amorphous TiO2 with 4.1 OH per nm², bis(ethylcyclopentadienyl)ruthenium adsorbed on a full inhibitor layer of butanethiol (bound by BuSH + OH* → C4H9S* + H2O; 2.7 per nm²), 1.46 nm² cell by transition-state theory on rev-vdW-DF2//r2SCAN+rVV10 (remark: not checked against measurements; one patch of a glass that a learned potential made; with estimated vibrations) → Arrhenius Ea for molecular desorption at 250 °C 0.70 eV, lg(k_des/s⁻¹), molecular desorption, T = 150 °C 9.9, lg(k_des/s⁻¹), molecular desorption, T = 250 °C 11.5, lg(k_des/s⁻¹), molecular desorption, T = 350 °C 12.6
the aqueous half-reaction [Sn(C2O4)(OH)2(H2O)2] + 2 H⁺ + 2 e⁻ ⇌ [Sn(C2O4)(H2O)2] + 2 H2O, ligand, in any protonation state: oxalate by r2SCAN-D4/SMD//B3LYP-D4 with no outer waters (remark: the same calculation in ωB97M-V/SMD missed its lab check; the method's mean absolute error on like measurements is 0.26 V) → standard potential E° vs. SHE 0.30 V
elementary step Mo(CH2CHCH2)(CO)* + * → Mo(CO)* + CH2CHCH2* on Mo(111) by harmonic transition-state theory on optB88-vdW//rev-vdW-DF2 (remark: the same calculation in rev-vdW-DF2 missed its lab check on barriers; the saddle has no imaginary mode on a rigid slab; DFT didn't follow the whole path) → log₁₀ of the forward rate constant kf (s⁻¹) at 200 °C 6.6, log₁₀ of the forward rate constant kf (s⁻¹) at 300 °C 7.7, log₁₀ of the forward rate constant kf (s⁻¹) at 400 °C 8.5, 300 °C reverse rate constant per site at unit coverages, log10(k/s⁻¹) 10.0
the gas-phase insertion Ti(CH3)Cl3 + SiH2 → Ti(SiH2Cl)(CH3)Cl2 by CCSD(T)//ωB97X-D3(BJ) (remark: the same calculation in ωB97M-V missed its lab check on activation energies; its basis overbinds saddles with such heavy atoms, so the barrier is probably too low) → enthalpy of the singlet transition state for step 2 of 2 relative to the separated reactants at 298 K -121.1 kJ/mol
S on Se's site in free-standing monolayer SnSe (puckered) by HSE06 (remark: not checked against measurements) → formation energy when neutral (from α-S and solid Se) -0.01 eV
Si(110), with one H on each top Si atom, after replacing 7.2 H per nm² by Br, 1.25 nm² cell by rev-vdW-DF2//r2SCAN+rVV10 (remark: a rebuilt layer, which a real surface needn't reach; r2SCAN+rVV10 missed its lab check on level shifts) → shift of the vacuum level from the unmodified surface, relative to the potential deep in the slab 0.76 eV
one Cu atom on free-standing monolayer 1H-TaS2 with one Ta vacancy, where it lands, in a periodic sheet of 47 atoms by rev-vdW-DF2 → WF, atom side 5.95 eV
the gas-phase reaction SeCl → Se + Cl by ωB97M-V//PBE0-D3(BJ) → DH_298 (bond dissociation enthalpy) 264.6 kJ/mol, Gibbs free energy change of the reaction at 298 K and 1 bar 236 kJ/mol, Gibbs free energy change of the reaction at 500 K and 1 bar 216 kJ/mol, Gibbs free energy change of the reaction at 700 K and 1 bar 196 kJ/mol
amorphous SiO2 with 4.1 OH/nm², reaction Ru(tmm)(CO)3 → Ru(tmm)(CO)2* + CO (Ru(tmm)(CO)3 = tricarbonyl(trimethylenemethane)ruthenium) at a full inhibitor layer of butyl(dimethylamino)dimethylsilane (bound by SiMe2(nBu)(NMe2) + H* → SiC6H15* + C2H7N; 2.1 per nm²), less one molecule per cell,, lateral cell area 1.45 nm², under 10 Pa of gas by transition-state theory on HSE06-D3(BJ)//r2SCAN+rVV10 (remark: not checked against measurements; one patch of a glass that a learned potential made; the slab has a lower form; with estimated vibrations) → log10(k/s⁻¹) from the adsorbed state at 250 °C -5.8
aluminum antimonide [F-43m], tin incorporated on the antimony sublattice (Sn_Sb), q = -1, no scattering by free electrons or holes by HSE06 (partly with r2SCAN force constants) + T-matrix and Boltzmann transport (remark: the same calculation in r2SCAN missed its lab check on dopants that give free carriers; the defect's scattering is probably a little low; the change in the bonds probably reaches beyond the atoms calculated) → defect density threshold for 10% suppression of κph at T = 300 K 4.3e+19 per cm³, defect density threshold for 50% suppression of κph at T = 300 K 8.8e+20 per cm³
bare Ru(0001), reaction HfCp2Me2 → C12H15Hf* + H* (by C-H scission; HfCp2Me2 = bis(cyclopentadienyl)dimethylhafnium) at a full inhibitor layer of pyridine (bound by pyridine → pyridine*; 2.5 per nm²), less one molecule per cell,, 1.57 nm² cell, gas at 10 Pa by transition-state theory on optB88-vdW//r2SCAN+rVV10 (remark: not checked against measurements; with estimated vibrations) → log10 of the net rate per site in s⁻¹ at 150 °C, ignoring competing reactions 4.1, log10 of the net rate per site in s⁻¹ at 250 °C, ignoring competing reactions 4.1, log10 of the net rate per site in s⁻¹ at 350 °C, ignoring competing reactions 4.0
gaseous Hf(OMe)3(SMe) by PBE0-D3(BJ) → Hf-O bond length (central atom to ligand) 1.906 Å, Hf-S bond length (central atom to ligand) 2.450 Å, intrinsic atomic orbital (IAO) charge of the central Hf atom 1.45 e, q(Hf) of the central atom from Bader analysis 2.57 e
bare Rh(111) surface, surface Rh atom (bonded to 9 Rh, and to O of the adsorbate; 0.1 Å above the adsorbate-free surface's top heavy atom) beside intact adsorbed iPrOH, surface concentration Γ = 1.01 nm⁻² by PBEsol ΔSCF on r2SCAN+rVV10 geometries → Rh 3d5/2 binding energy (referenced to the Fermi level, calibrated to one measured line) 307.02 eV, EB(Rh 3d5/2) − EB(substrate Rh 3d5/2) -0.20 eV
zirconium [P6_3/mmc], silver impurity atoms dissolved by r2SCAN (remark: this method missed its lab check on differences between solutes) → equilibrium vacancy-mechanism diffusion activation energy Q, measured from its lowest-energy site 3.05 eV
gas-phase reaction Te(NMe2)2 + NH3 → Te(NH2)(NMe2) + HNMe2 by transition-state theory on CCSD(T)//PBE0-D3(BJ) (remark: not checked against measurements; the barrier from the reactants' complex may be much higher) → log10(k_obs/s⁻¹) under pseudo-first-order conditions, 100 Pa co-reactant, 200 °C -6.5, log10(k_obs/s⁻¹) under pseudo-first-order conditions, 100 Pa co-reactant, 300 °C -4.9, log10(k_obs/s⁻¹) under pseudo-first-order conditions, 100 Pa co-reactant, 400 °C -3.8
gas-phase dissociation CuCp(NH3) → Cu(NH3) + Cp by B2GP-PLYP-D3(BJ)//ωB97X-D3(BJ) (remark: not checked against measurements) → D_0 3.36 eV